Simulation summary

We ran DFT-PBE on rutile GeO2 (P4_2/mnm, no. 136) (under uniaxial strain of +0.75% in the [110] direction) and found that its mean transverse strain is -0.062 %.
When ordered Si0.5Ge0.25Sn0.25 (P-4m2, no. 115) (under uniaxial strain of -1% in the [001] direction) is calculated with DFT-r2SCAN, the mean transverse strain is 0.288 %.